MACE-MPA-0 (machine-learned potential) predicts that Li3PS4 in I-42m, #121 has an arithmetic mean of the Voigt and Reuss shear moduli of 14.06 GPa, a Young's modulus (Voigt–Reuss–Hill average) of 36.60 GPa, an elastic tensor component C11 of 52.86 GPa, an elastic tensor component C12 of 19.15 GPa, an elastic tensor component C13 of 25.83 GPa and an elastic tensor component C33 of 33.85 GPa. Experiment gives Li3PS4 (amorphous) a Young's modulus of 23 GPa (75Li2S-25P2S5 glass, approximate, ultrasonic velocities).